Computed values

Crystal	Symmetry	Method	Result
CsInTe2	C2/c, no. 15	HSE06	formation energy -0.89 eV/atom
CuMnO2	C2/m	r2SCANh	calculated band gap 1.69 eV